| Formula | Symmetry | Case | Theory | Remark | Quadrupole coupling eQVzz/h of ⁶⁹Ga [MHz] | Net spin on the atom (in its Voronoi cell) [electrons] |
|---|---|---|---|---|---|---|
| β-Ga2O3 | C2/m | C on O's site next to Cl on O's site, charge 0, spin 1/2, on the O site with 3 Ga at a mean 1.91 Å and the O site with 4 Ga at a mean 2.01 Å, about Cs symmetry, nucleus: Ga with 3 O at 1.84 to 1.88 Å and 1 C at 1.91 Å, 1.91 Å from the atom with the most spin | r²SCAN on HSE06 geometries | this charge is never the stable one | -47.6 | 0.004 |
| wurtzite GaN | P6_3mc, hexagonal | molybdenum substituting for gallium, charge +2, spin 1/2, about Cs symmetry, nucleus: Ga with 4 N at 1.93 to 2.03 Å, 3.26 Å from the atom with the most spin, mean of 2 alike | DD-PBE0 on HSE06 geometries | - | 25.9 | 0.010 |